{"compound": "clean Si(001)-(2×1) under +3.0% biaxial strain", "system": "neutral Te atom on Si's site, cell cross-section 2.51 nm² parallel to the surface", "method": "RPBE//r2SCAN+rVV10", "remark": "r2SCAN+rVV10 missed its lab check; includes a rearrangement of the surface", "segregation energy from the ninth to the top atomic layer, negative if favourable [eV]": -2.92, "E_seg(9→2), negative = favourable [eV]": -1.23, "segregation energy from layer 9 to layer 4 (beneath a dimer row), negative if favorable [eV]": -1.52}
{"compound": "clean diamond(001)-2×1", "system": "neutral Al atom on C's site, 1.01 nm² cell", "method": "rev-vdW-DF2//r2SCAN+rVV10", "remark": "r2SCAN+rVV10 missed its lab check; its electronic state is in doubt", "segregation energy from the ninth to the top atomic layer, negative if favourable [eV]": -6.13, "ΔE(9→3) between dimer rows, negative when favorable [eV]": -2.61, "E(layer 6) − E(layer 9) [eV]": -0.20}
{"compound": "clean Si(001)-2×1, strained by +1.5% in its plane", "system": "neutral P atom on Si's site, calculated in a cell of 2.44 square nanometers", "method": "HSE06-D3(BJ)//r2SCAN+rVV10", "remark": "r2SCAN+rVV10 missed its lab check; its electronic state is in doubt; the reference's carrier lies at the surface, so it depends on that one's depth", "segregation energy from the ninth atomic layer to the top atomic layer (negative if favourable) [eV]": -1.10, "E_seg (9th → 2nd atomic layer), negative when favorable [eV]": -0.37, "segregation energy from the ninth atomic layer to the third atomic layer (under a dimer row), negative if favorable [eV]": -0.52, "segregation energy from the ninth atomic layer to the fourth atomic layer (between the dimer rows), negative if favorable [eV]": -0.03, "E_seg from layer 9 to layer 4 under a dimer row, negative if favourable [eV]": -0.58, "ΔE_seg, 9th-to-6th-layer, negative = favorable [eV]": -0.13}
{"compound": "H-covered Si(001)-2×1, strained by −1.5% in its plane", "system": "neutral S atom on Si's site, 2.29 nm² cell", "method": "r2SCAN+rVV10", "remark": "this method missed its lab check; includes a rearrangement of the surface", "segregation energy from the ninth to the top atomic layer, negative if favourable [eV]": -0.58, "segregation energy from the ninth to the third atomic layer (under a dimer row), negative if favourable [eV]": -0.47}